DFT results

ZnPt3CaSr (R3m, no. 160) (uniaxial [1-100] strain of -1.5%) was studied in DFT-HSE06, where its theoretical band gap equals 0.00 eV.

W2VN3 (Cm, no. 8) was studied in DFT-r2SCAN, where its resistivity ρ at 300 K equals 18.6 micro-ohm cm.

Within DFT-PBEsol, strontium gallate (SrGa2O4) (P21, no. 4) is found to have an enthalpy of formation of -2.28 eV per atom.

Rb2SeO2F4 (I4/m, no. 87) (in the unit cell of Rb2TeO2F4) was studied in DFT-PBEsol (remark: without LO-TO splitting), where its highest Γ-point phonon frequency equals 830 cm⁻¹.